| compound | symmetry | method | result |
|---|---|---|---|
| CoPS | Pmn21 | PBEsol | wavenumber of the lowest-lying optical phonon at the Brillouin zone centre (negative if imaginary) 197.7 cm^-1 |
| Ir8Ni | I4/mmm | LDA | wavenumber of the lowest-lying optical phonon at the Brillouin zone centre (negative if imaginary) 112.9 cm^-1 |
| Sc2SbTe | R-3m | PET-MAD-S 1.6 (machine-learned potential) | wavenumber of the lowest-lying optical phonon at the Brillouin zone centre (negative if imaginary) 103.1 cm^-1 |
| TiMnRuSn | F-43m | MACE-MPA-0 (machine-learned potential) | wavenumber of the lowest-lying optical phonon at the Brillouin zone centre (negative if imaginary) 200.0 cm^-1 |
| NbPt6Ni2 | C2/m | PBEsol | wavenumber of the lowest-lying optical phonon at the Brillouin zone centre (negative if imaginary) 100.7 cm^-1 |
| HfZrCN | I-4m2 | PET-OMat-S (machine-learned potential) | wavenumber of the lowest-lying optical phonon at the Brillouin zone centre (negative if imaginary) 154.3 cm^-1 |
| Ga5AlN3Sb3 | Cm | PBEsol | wavenumber of the lowest-lying optical phonon at the Brillouin zone centre (negative if imaginary) 66.96 cm^-1 |
| Pd2Au4In3 | C2/c | PET-OMat-S (machine-learned potential) | wavenumber of the lowest-lying optical phonon at the Brillouin zone centre (negative if imaginary) 17.03 cm^-1 |
| Sr3AgIn | Cmcm | PBEsol | wavenumber of the lowest-lying optical phonon at the Brillouin zone centre (negative if imaginary) 33.43 cm^-1 |
| BaIrNiAs2 | I-4m2 | MACE-MPA-0 (machine-learned potential) | wavenumber of the lowest-lying optical phonon at the Brillouin zone centre (negative if imaginary) 62.79 cm^-1 |
| YTi2Co3 | P4/mmm | MACE-MPA-0 (machine-learned potential) | wavenumber of the lowest-lying optical phonon at the Brillouin zone centre (negative if imaginary) 76.35 cm^-1 |
| MgSc3Ir2 | P4/mmm | PET-MAD-S 1.6 (machine-learned potential) | wavenumber of the lowest-lying optical phonon at the Brillouin zone centre (negative if imaginary) 64.67 cm^-1 |
| CdBiSb | P3m1 | PET-OMat-S (machine-learned potential) | wavenumber of the lowest-lying optical phonon at the Brillouin zone centre (negative if imaginary) 61.12 cm^-1 |
| Hf2Pt3Pd | P4mm | PET-MAD-S 1.6 (machine-learned potential) | wavenumber of the lowest-lying optical phonon at the Brillouin zone centre (negative if imaginary) 69.74 cm^-1 |
| Cs2PbCl6 | P-3m1 | PBEsol | wavenumber of the lowest-lying optical phonon at the Brillouin zone centre (negative if imaginary) 41.00 cm^-1; mean clamped-ion dielectric constant 3.442; mean long-wavelength refractive index 1.855 |
| CoCuO3 | R-3 | CHGNet 0.3.0 (machine-learned potential) | wavenumber of the lowest-lying optical phonon at the Brillouin zone centre (negative if imaginary) 128.3 cm^-1 |
| VSnO2 | R-3m | CHGNet 0.3.0 (machine-learned potential) | wavenumber of the lowest-lying optical phonon at the Brillouin zone centre (negative if imaginary) -35.34 cm^-1 |
| MoCoNi2Si5 | I-4m2 | PET-OMat-S (machine-learned potential) | wavenumber of the lowest-lying optical phonon at the Brillouin zone centre (negative if imaginary) 111.7 cm^-1 |
| Ti6WIr5 | Cmmm | PBEsol | wavenumber of the lowest-lying optical phonon at the Brillouin zone centre (negative if imaginary) 76.83 cm^-1 |
| Sr3Al2Sn4 | C2/m | PBEsol | wavenumber of the lowest-lying optical phonon at the Brillouin zone centre (negative if imaginary) 39.72 cm^-1 |
| Co3PtPd | R3m | EAM (force field) | wavenumber of the lowest-lying optical phonon at the Brillouin zone centre (negative if imaginary) 55.29 cm^-1 |
| Pb2CdSnTe4 | R3m | MACE-MPA-0 (machine-learned potential) | wavenumber of the lowest-lying optical phonon at the Brillouin zone centre (negative if imaginary) 33.31 cm^-1 |
| TaWN | P3m1 | PBEsol | wavenumber of the lowest-lying optical phonon at the Brillouin zone centre (negative if imaginary) 82.02 cm^-1 |
| Zn2SnAs3 | Cc | PET-MAD-S 1.6 (machine-learned potential) | wavenumber of the lowest-lying optical phonon at the Brillouin zone centre (negative if imaginary) 53.47 cm^-1 |